ordered Zr0.5Ti1.5Ge (Fmm2, orthorhombic) | AM05 (remark: doubtful: it includes the strain energy of another functional's geometry) | energy of mixing from Zr2Ge and Ti2Ge in the I4/mcm structure 29.57 meV/atom